Simulation summary

With mBEEF, we obtain for Ta substituting for Sc (next to 2 In, 2 Mg and 8 Sc) in MgSc6In (space group P4/mmm) (1 in 24) a density of states within about 0.4 eV of the Fermi energy of 1.304 states/eV per atom.
Calculations on C3 Ga1 Ta4 (space group #194) with r2SCAN+D3(BJ) yield a density of states within about 0.4 eV of the Fermi energy of 0.291 states/eV per atom.
Calculations on a Sb substitutional on Te (Sb_Te) (next to 4 Hg) in Cd1 Hg3 S1 Te3 (space group #38) (Sb doping level: 16.7%) with r²SCAN yield a cell length a of 4.493 angstrom, a length of lattice vector b of 9.112 angstrom, a unit-cell edge length c of 12.77 angstrom, an average of the 4 shortest interatomic distances from the doping site of 2.721 angstrom and a relative change in volume per atom of -0.630 %.
With vdW-DF2, we obtain for a Zn substitutional on Ga (Zn_Ga) (14-fold site) in Ga3 Ni1 Rh2 (space group #123) (sublattice concentration 1/12) a density of states within about 0.4 eV of the Fermi energy of 0.443 states/eV per atom.
Calculations on Cd1 F4 Rb2 (space group #139) with PBEsol+D3 yield a single-crystal elastic constant C13 of 28.95 GPa, a single-crystal elastic constant C33 of 82.46 GPa, a single-crystal elastic constant C44 of 14.32 GPa, a Poisson's ratio (Voigt–Reuss–Hill average) of 0.311, a longitudinal wave velocity of the polycrystalline aggregate of 4.071 km/s and a transverse elastic wave velocity in the polycrystal of 2.132 km/s.
Calculations on ordered Rb0.5K2.5P(11-20) surface (space group #156) (thickness t = 14.1 Å) with vdW-DF-cx yield an electron affinity of 1.2 eV.
Calculations on Bi2 Na1 O6 Ru1(001) surface (space group #14) (thickness t = 4.0 Å) with r²SCAN (remark: not the ground state) yield a net magnetization of 0.3 μ_B/atom.
Calculations on a neutral Au vacancy defect (Vac_Au) in Au1 In3 Sr2 (space group #8) (24-atom host supercell, chemical potentials taken from the elemental phases) with r²SCAN yield a formation enthalpy of 1.8 eV.
With r²SCAN, we obtain for a neutral Zr-on-Ga antisite (Zr_Ga) in Ga1 Ru1 Sc1 Zr1 (space group #99) (32-atom host supercell, chemical potentials taken from the elemental phases) a formation enthalpy of 1.9 eV.
Calculations on Pu(010) surface (space group #70) (thickness t = 12.4 Å) with r2SCAN+SOC (remark: doubtful: it includes the strain energy of another functional's geometry) yield a surface energy per unit area of 1.9 J/m².
With r²SCAN, we obtain for Ti7AlO12 (space group P1) a net magnetization of 0.3 μ_B/atom.
With r²SCAN, we obtain for a neutral O interstitial in WMo2Al (space group P42/mmc) (32-atom cell) a density of states within about 0.4 eV of the Fermi energy of 0.437 states/eV per atom.
With MACE-MPA-0 (machine-learned potential), we obtain for N1 Sn1 Y2 (space group #166) a heat of formation of -1.2 eV atom⁻¹.
With r2SCAN+D3(BJ), we obtain for Cd3 Mg3 S4 Te2 (space group #8) a calculated largest gap near EF of 1.303 eV and a calculated highest occupied to lowest unoccupied eigenvalue gap of 1.303 eV.
Calculations on a neutral Bi-on-Ag antisite (Bi_Ag) in Ag2 Bi1 F8 Sr1 (space group #2) (supercell size: 36 atoms) with r2SCAN+SOC yield a density of states within about 0.4 eV of the Fermi energy of 0.471 states/eV per atom.
With PBEsol, we obtain for a neutral In-on-Al antisite (next to 4 As) in In4Al4P3As5 (space group Cm) (32-atom cell, from the pure elements) a formation enthalpy of 0.7 eV.
With PBE0, we obtain for As substituting for O (site 3 of 5) in K2MgH4Cr2O10 (space group P-1) (1 in 20) a calculated highest occupied to lowest unoccupied eigenvalue gap of 2.178 eV, a total spin magnetic moment of the cell of 1 μB and a max. atomic spin moment ms of 0.240 μB.
Calculations on a neutral C vacancy defect (Vac_C) in As1 C1 N1 Ti3 (space group #164) (48-atom host supercell, chemical potentials taken from the elemental phases) with r2SCAN+SOC (remark: doubtful: it includes the strain energy of another functional's geometry) yield a formation enthalpy of 2.6 eV.
Calculations on K2 Pb1 Se4 Zr1 (space group #10) with optB88-vdW yield a calculated largest gap near EF of 0.428 eV and a calculated highest occupied to lowest unoccupied eigenvalue gap of 0.428 eV.
With HISS, we obtain for a neutral Zn vacancy defect (Vac_Zn) (site 2 of 3) in Mg4 Sc1 Zn5 (space group #123) (supercell size: 40 atoms) a density of states within about 0.4 eV of the Fermi energy of 0.300 states/eV per atom.
Calculations on the (10-10) surface of ZrNi2Sn (space group P63/mmc) (3.7 Å film) with r2SCAN+rVV10 yield an electron work function of 3.7 eV.
With PBEsol, we obtain for a Zr substitutional on Hf (Zr_Hf) (site 1 of 3) in C2 Hf1 Ta1 (space group #156) (sublattice concentration 1/9) (remark: doubtful) a substitutional energy of 0.2 eV.
With HSE06, we obtain for N5 Nb6 O1 (space group #139) (remark: doubtful: it includes the strain energy of another functional's geometry) a heat of formation of -0.9 eV atom⁻¹.
With PET-OMat-S (machine-learned potential), we obtain for Ba1 Ni2 O8 Sr3 (space group #38) a Voigt–Reuss–Hill shear modulus of 45.08 GPa, a Hill Young's modulus EH of 116.4 GPa, a maximum phonon frequency at Γ (simulation cell) of 492.6 cm^-1, a ΔE_mix vs. I4/mmm Ba2NiO4 and I4/mmm Sr2NiO4 of 11.41 meV atom⁻¹, a Poisson's ratio (Voigt–Reuss–Hill average) of 0.291 and a longitudinal wave velocity of the polycrystalline aggregate of 5.284 km/s.